CaGaAlTe4 (#82) by r2SCAN+rVV10 -> calculated density 4.62 g/cc, energy relative to competing phases 71 meV per atom, cohesive energy 3.52 eV atom⁻¹
Th8GeSi7 (#8) by r²SCAN -> calculated density 8.98 g/cc, energy relative to competing phases 17 meV per atom, cohesive energy 5.98 eV atom⁻¹, D(EF) 0.52 per eV per atom
Ti3Mo2SiC4 (P63/mmc) by r²SCAN -> calculated density 6.17 g/cc, energy relative to competing phases 60 meV per atom, cohesive energy 6.72 eV atom⁻¹, D(EF) 0.38 per eV per atom
C2SF6 (#11) by r2SCAN+rVV10 -> calculated density 2.41 g/cc, energy relative to competing phases 551 meV per atom, cohesive energy 3.79 eV atom⁻¹
Rb2LaSb4O12F (#12) by r2SCAN+rVV10 -> calculated density 4.89 g/cc, cohesive energy 4.68 eV atom⁻¹
CoSi (#62) by r²SCAN -> calculated density 6.29 g/cc, energy relative to competing phases 53 meV per atom, cohesive energy 5.12 eV atom⁻¹ [observed: CoSi (P213): density = 6.56 g/cm³ (300 K)]
HfZrSe2S2 (#156) by r2SCAN+rVV10 -> calculated density 5.67 g/cc, energy relative to competing phases 11 meV per atom, cohesive energy 5.71 eV atom⁻¹
HgZn11Ga4S16Cl4 (#81) by r2SCAN+rVV10 -> calculated density 4.06 g/cc, energy relative to competing phases 26 meV per atom, cohesive energy 3.34 eV atom⁻¹
ZnFe7O12 (#2) by r2SCAN+U -> calculated density 5.31 g/cc
La6O8(O2) (C2/m) by r²SCAN -> calculated density 6.37 g/cc, energy relative to competing phases 40 meV per atom, cohesive energy 6.69 eV atom⁻¹
YTi27V26C54 (P-3m1) by r²SCAN -> calculated density 5.38 g/cc, energy relative to competing phases 52 meV per atom, cohesive energy 6.87 eV atom⁻¹, D(EF) 0.36 per eV per atom
Pt2Ge (#139) by r²SCAN -> calculated density 15.41 g/cc, energy relative to competing phases -34 meV per atom, cohesive energy 5.49 eV atom⁻¹, D(EF) 0.25 per eV per atom